C1 Ga2 S1 in R-3m / PET-MAD-S 1.6 (machine-learned potential) / atomic volume: 13.1 Å³ per atom